First-principles data

Crystal  Symmetry  Case  Method  ΔHf [eV atom⁻¹]  measured
KBiOCl2  Cmcm, no. 63  -  r2SCAN  -1.38  -
Cu2MoTe4  I-42m, no. 121  -  rev-vdW-DF2  -0.06  -
ThOCl2  P21/m  -  r²SCAN+rVV10  -3.23  ThOCl2 (Pbam): formation enthalpy -296.1 kcal/mol (298 K)
LuReOs  Imma, no. 74  treated as non-magnetic  r2SCAN  -0.35  -